First-principles data

Task: estimate the DFT-PBEsol result for ZrRu2Si3 (I4/mmm).
Answer: volume 15.8 Å³/atom

Q: What does DFT-HSE06 give for La2Li3AlSn4 (P-4m2)?
A: The calculated band gap is 0.00 eV.

Q: What does DFT-PBEsol give for ScAu6Zn (P4/mmm) (with the lattice vectors of TiAu6Zn)?
A: The mean distance to the nearest neighbour is 2.813 Å and the mean distance from the Sc site to its 12 nearest neighbours is 2.884 Å.

Q: What does MACE-MPA-0 (machine-learned potential) give for Fe2Rh5Si (Pbam)?
A: The lowest optical phonon at the zone centre (negative if imaginary) is 59.91 cm⁻¹.

Task: estimate the DFT (LDA) result for zinc-blende SiSn.
Answer: hole mass (harmonic mean over directions) 0.061 m_e

Q: What does DFT-r2SCAN give for ZrGe3O8 (C2/m)?
A: The volume is 10.2 Å³/atom.

Q: What does DFT-PBEsol give for HfSi6C7 (Imm2)?
A: The hole mass (harmonic mean over directions) is 0.700 m_e.

Q: What does PET-OMat-S (machine-learned potential) give for Ba6Mn2N6O (R-3) (remark: without LO-TO splitting)?
A: The highest zone-center phonon is 730 cm-1.

Task: estimate the DFT-PBEsol result for Ru4PdGa5 (P4/mmm).
Answer: density of states within about 0.2 eV of the Fermi level 0.676 states/eV per atom, shear modulus (Hill average) 87.43 GPa, Young's modulus (Hill average) 230.5 GPa, elastic constant C11 303.6 GPa, elastic constant C12 170.5 GPa and elastic constant C13 159.8 GPa

Task: estimate the DFT (LDA) result for Rb2SeBr6 (Fm-3m) (with the lattice vectors of Rb2SeCl6) (remark: doubtful).
Answer: hole mass (harmonic mean over directions) 0.859 m_e

Task: estimate the DFT-r2SCAN result for GeBiSbSe4 (Pm) (Pm-type order, 56% pairs of dissimilar atoms) (remark: doubtful: it includes the strain energy of another functional's geometry).
Answer: formation energy -0.28 eV/atom

Q: What does SevenNet-l3i5 (machine-learned potential) give for In3Al2P4Sb (R3m)?
A: The volume is 26.0 Å³/atom.

Task: estimate the HSE06+D3(BJ) result for C4H6N2O4 (P-1) (at 1 GPa) (remark: doubtful).
Answer: electron effective mass 4.67 m_e

Q: What does DFT-HSE06 give for YGaH4F2 (I4/mmm)?
A: The electron effective mass is 0.83 m_e.

Task: estimate the v2-sregTM result for YScO3 (Pnma) (+1.5% uniaxial strain along [100]).
Answer: median energy of the optical transitions 8.267 eV

Task: estimate the DFT-PBEsol result for anatase TiO2 (I41/amd) (-2% biaxial strain in the (001) plane).
Answer: strain normal to the (001) plane 3.330 %